Calculated properties

With DFT-PBE, we obtain for the FeSi-type ruthenium monosilicide (001) surface in P2$_{1}$3, No. 198 (21.3 Å slab) a mean distance to the nearest neighbour of 2.397 Å, a distance between the film's outermost nuclei of 19.63 Å and a shortest distance between two atoms of 2.382 Å. With DFT-r2SCAN, we obtain for the (110) surface of NbRh in P4/mmm (6.0 Å film) a mean distance to the nearest neighbour of 2.729 Å, a distance between the film's outermost nuclei of 3.875 Å and a shortest distance between two atoms of 2.726 Å. With DFT-PBEsol, we obtain for the PdPtTe$_{2}$ (11-20) surface in P-3m1, No. 164 (6.3 Å slab) a mean distance to the nearest neighbour of 2.653 Å, a distance between the film's outermost nuclei of 4.100 Å and a shortest distance between two atoms of 2.641 Å. With DFT-PBE, we obtain for the (10-10) surface of Mg2Zn in P-62m (4.6 Å film) a mean distance to the nearest neighbour of 2.812 Å, a distance between the film's outermost nuclei of 3.342 Å and a shortest distance between two atoms of 2.634 Å. Calculations on the SbSn$_{5}$ (010) surface in Cm, No. 8 (6.0 Å slab) with DFT-PBE yield a mean distance to the nearest neighbour of 3.092 Å, a distance between the film's outermost nuclei of 3.935 Å and a shortest distance between two atoms of 3.058 Å. Calculations on the zinc metastannate (001) surface in C2/m, No. 12 (7.5 Å slab) with DFT-PBEsol yield a mean distance to the nearest neighbour of 1.953 Å, a distance between the film's outermost nuclei of 6.806 Å and a shortest distance between two atoms of 1.873 Å. Calculations on the B1 tantalum carbide (110) surface (11.0 Å slab) with DFT-r2SCAN yield a mean distance to the nearest neighbour of 2.173 Å, a distance between the film's outermost nuclei of 9.472 Å and a shortest distance between two atoms of 2.092 Å. With DFT-PBE, we obtain for the (010) surface of CoAuSe4 in P21/c (9.0 Å film) a mean distance to the nearest neighbour of 2.423 Å, a distance between the film's outermost nuclei of 7.627 Å and a shortest distance between two atoms of 2.307 Å. Calculations on the (110) surface of Si2CGe in I-42d (7.0 Å film) with DFT-r2SCAN yield a mean distance to the nearest neighbour of 1.978 Å, a distance between the film's outermost nuclei of 6.118 Å and a shortest distance between two atoms of 1.793 Å. Calculations on an atomically thin sheet of SSb$_{4}$SeTe$_{4}$ in Pm, No. 6 (1 monolayer) with PBE+D3(BJ) yield a mean distance to the nearest neighbour of 2.833 Å, a height between the outermost atoms of 7.628 Å, a lattice constant a of 4.142 Å and a lattice constant b of 7.154 Å. With DFT-PBEsol, we obtain for the InN$_{3}$ScY (110) surface in I4mm, No. 107 (4.7 Å slab) a mean distance to the nearest neighbour of 2.206 Å, a distance between the film's outermost nuclei of 2.429 Å and a shortest distance between two atoms of 2.083 Å. Calculations on the orthorhombic indium monosulfide (010) surface in Pnnm, No. 58 (21.4 Å slab) with DFT-PBEsol yield a mean distance to the nearest neighbour of 2.546 Å, a distance between the film's outermost nuclei of 18.66 Å and a shortest distance between two atoms of 2.523 Å. With DFT-PBEsol, we obtain for the (111) surface of Pd in Fm-3m (4.5 Å film) a mean distance to the nearest neighbour of 2.741 Å, a distance between the film's outermost nuclei of 2.252 Å and a shortest distance between two atoms of 2.741 Å. Calculations on the CHfSiTi (010) surface in Pmc2$_{1}$, No. 26 (14.4 Å slab) with DFT-PBE yield a mean distance to the nearest neighbour of 2.252 Å, a distance between the film's outermost nuclei of 13.26 Å and a shortest distance between two atoms of 2.080 Å. Calculations on a sheet of Sn7ZnO8 in Cm (2 layers) with PBE+D3(BJ) yield a mean distance to the nearest neighbour of 2.165 Å, a height between the outermost atoms of 7.197 Å and a mean spacing of the layers of 4.767 Å. Calculations on the HgNa (001) surface in Cmcm, No. 63 (10.7 Å slab) with DFT-PBE yield a mean distance to the nearest neighbour of 3.186 Å, a distance between the film's outermost nuclei of 8.588 Å and a shortest distance between two atoms of 3.131 Å.